Simulation summary

At the DFT (PBEsol) level, a neutral Rh vacancy (site 1 of 2) in Rh3PtTe8 (C2/m) (36-atom cell) shows a density of states within about 0.4 eV of the Fermi energy of 0.455 states/eV per atom.

At the r2SCAN meta-GGA level, Cl at the O position (4-fold site) in hexagonal Ca5Ir3O12 (#189) (1 of 24 replaced) shows a density of states within about 0.4 eV of the Fermi energy of 0.497 states/eV per atom.

At the HSE06 hybrid DFT level, a neutral Pt-on-Mg antisite in cubic MgTiPtPd (#216) (simulation box of 32 atoms) shows a density of states within about 0.4 eV of the Fermi energy of 0.544 states/eV per atom.

At the r2SCAN meta-GGA level, Pd at the Co position in tetragonal CoSi4 (#139) (1 of 5 replaced) shows a density of states within about 0.4 eV of the Fermi energy of 0.252 states/eV per atom.

At the vdW-DF2 level, tetragonal Mg4RhCu3 (#123) shows a density of states within about 0.4 eV of the Fermi energy of 0.391 states/eV per atom.

At the r2SCAN meta-GGA level, orthorhombic HfTaNb6 (#38) shows a density of states within about 0.4 eV of the Fermi energy of 1.330 states/eV per atom.

According to optB88-vdW, trigonal Hf6CN (#163) has a density of states within about 0.4 eV of the Fermi energy of 0.748 states/eV per atom.

At the r2SCAN+SOC level, monoclinic W2Mo2Si6GeC9 (#6) (near pair) shows a density of states within about 0.4 eV of the Fermi energy of 0.348 states/eV per atom.

At the HSE06 hybrid DFT level, Al at the Ge position in hexagonal Zr2Fe3Ge (#194) (1 of 6 replaced) (remark: doubtful: the cells may be in different spin or electronic states, so their differences needn't come from the stated change) shows a density of states within about 0.4 eV of the Fermi energy of 0.466 states/eV per atom, a spin polarisation near the Fermi level of -21.37 %, a net magnetic moment of the simulation cell (spin only) of 36.22 μB and a highest spin magnetic moment among all atomic sites of 3.044 μB.

At the DFT (PBEsol) level, a neutral Mn-on-Au antisite (site 2 of 3) in MnAu7 (I4/mmm) (32-atom cell) shows a density of states within about 0.4 eV of the Fermi energy of 0.412 states/eV per atom, a spin polarisation near the Fermi level of -0.55 %, a net magnetic moment of the simulation cell (spin only) of 3.77 μB and a highest spin magnetic moment among all atomic sites of 4.240 μB.

According to r2SCAN+SOC, PdCo3SiGe3 (Cm) has a density of states within about 0.4 eV of the Fermi energy of 0.532 states/eV per atom.

According to HSE06 hybrid DFT, a neutral native Sr interstitial in orthorhombic Ba3Sr2Ca (#65) (simulation box of 24 atoms) has a density of states within about 0.4 eV of the Fermi energy of 1.249 states/eV per atom.

According to HSE06 hybrid DFT, a neutral Ba-site vacancy in tetragonal Ba2AuIn3Al4 (#115) (simulation box of 30 atoms) has a density of states within about 0.4 eV of the Fermi energy of 0.344 states/eV per atom.

According to r2SCAN+SOC, Zr substituting for Nb (site 4 of 4) in Nb15Rh (Pm-3m) (1 in 30) has a density of states within about 0.4 eV of the Fermi energy of 1.148 states/eV per atom.

At the HSE06 hybrid DFT level, monoclinic Sc6As5Te (#12) shows a density of states within about 0.4 eV of the Fermi energy of 0.178 states/eV per atom.

According to HSE06 hybrid DFT, a neutral Nb-site vacancy (site 1 of 2) in hexagonal Nb3V2N5 (#187) (simulation box of 40 atoms) has a density of states within about 0.4 eV of the Fermi energy of 0.141 states/eV per atom.

At the r2SCAN+rVV10 level, Ga at the B position in FeB-type titanium monoboride (with 25% gallium) shows a density of states within about 0.4 eV of the Fermi energy of 0.533 states/eV per atom.

According to vdW-DF3-opt2, Au at the Cu position (site 1 of 8) in trigonal RuCu8Al3 (#156) (with 12.5% gold) has a density of states within about 0.4 eV of the Fermi energy of 0.399 states/eV per atom.

At the HSE06 hybrid DFT level, neutral interstitial C in orthorhombic Ti3Pt2PdZnIn2 (#38) (simulation box of 27 atoms) shows a density of states within about 0.4 eV of the Fermi energy of 0.421 states/eV per atom.

At the TPSS level, the neutral vacancy in fcc iridium (simulation box of 27 atoms) shows a density of states within about 0.4 eV of the Fermi energy of 1.018 states/eV per atom.

According to DFT (PBEsol), Hf5TiC2N4 (C2/m) has a density of states within about 0.4 eV of the Fermi energy of 0.277 states/eV per atom.

At the r2SCAN meta-GGA level, Pt substituting for Ag (11-fold site) in Au2Ag7 (P-62m) (1 in 21) shows a density of states within about 0.4 eV of the Fermi energy of 0.274 states/eV per atom.

At the v2-sregTM level, monoclinic Nb2V5Mo5 (#12) shows a density of states within about 0.4 eV of the Fermi energy of 0.929 states/eV per atom.

According to HSE06 hybrid DFT, tetragonal HfPt2Ni (#123) has a density of states within about 0.4 eV of the Fermi energy of 0.175 states/eV per atom.